4H-SiC in P63mc, B on Si's site next to Cl on C's site, in its lowest form at each charge by HSE06 hybrid DFT (remark: not checked against measurements) -> transition level above valence band (+1/0) 2.52 eV, pressure coefficient of the transition level's height above the valence band (+1/0) 6 meV/GPa, pressure coefficient of the transition level's depth below the conduction band (+1/0) -3 meV/GPa
AlN, (Mg_{Al} + Ti_{Al}) complex, in its lowest form at each charge by DD-r2SCAN (remark: its two charges lie on unlike sites or axes; not checked against measurements) -> transition level above valence band (0/-1) 4.52 eV, pressure coefficient of the transition level's height above the valence band (0/-1) 16 meV/GPa, pressure coefficient of the transition level's depth below the conduction band (0/-1) 28 meV/GPa